{"formula": "LaIrSi3", "sg": "I4mm", "case": "neutral La vacancy, 25-atom cell, from the pure elements", "xc": "vdW-DF-cx", "remark": "doubtful: it includes the strain energy of another functional's geometry", "ΔEf [eV]": 4.90}